| crystal | space group | case | functional | remark | result | experiment |
|---|---|---|---|---|---|---|
| Nb₂Ru₃ | I4/mmm, tetragonal | - | RPA@r2SCAN | - | formation energy -0.15 eV per atom | - |
| HfZr₄C₄O | I4/mmm, tetragonal | - | N12 | - | V/N 12.3 Å³/atom | - |
| Ag₄Pt₄Bi | I4/mmm, tetragonal | - | PBEsol | without LO-TO splitting | highest phonon wavenumber at q = 0 (without LO–TO splitting) 166 cm^-1 | - |
| V5Ru2Fe | I4/mmm | +1% uniaxial strain along [001] | LDA | - | density of electronic states g(E) within roughly 0.2 eV on either side of the Fermi level 0.914 states/eV per atom | - |
| InGa₃Al₂N₆ | C222, orthorhombic | under biaxial strain of -3% in the (001) plane | PET-OMAD-S (machine-learned potential) | - | elastic strain energy 16.49 meV per atom; average in-plane stress (σxx + σyy)/2 (tensile > 0) -7.781 GPa | - |
| Y₂CuZn₄Ga₃ | P-4m2, tetragonal | - | OFR2 | - | density of electronic states g(E) within roughly 0.2 eV on either side of the Fermi level 0.330 states/eV per atom | - |
| Ga₃Al₂PSb₄ | R3m, rhombohedral | - | MACE-MPA-0 (machine-learned potential) | - | incompressibility 54 GPa | - |
| MnAg2 | Pnma | - | MACE-MPA-0 (machine-learned potential) | - | lowest q = 0 optical phonon frequency ν_opt (minus sign if imaginary) 53.24 cm^-1 | - |
| boron oxide-II | - | - | HSE06@PBE | - | calculated electronic band gap 10.59 eV | B2O3 (amorphous): optical gap 7.2 eV (UV absorption edge) |
| LaTa₂Ge₂ | I4/mmm, tetragonal | - | rMS-RPBEl | - | V/N 20.5 Å³/atom | - |
| U₂NiZnSn₂ | P-6m2, hexagonal | under biaxial strain of +3% in the (0001) plane | HSE06 | - | calculated electronic band gap 0.00 eV | - |
| strontium trisulfide | Aea2, orthorhombic | under biaxial strain of -1.2% in the (001) plane | SevenNet-l3i5 (machine-learned potential) | doubtful: it relaxed to a cell whose proportions differ from the given one's by over 8% | V/N 25.7 Å³/atom | - |